Simulation summary

At the BEEF-vdW, on RPBE's structures level, the (001) face of PRu2SiTh (space group P4/mmm, #123) shows an adsorption energy of N by BEEF-vdW of -1.06 eV.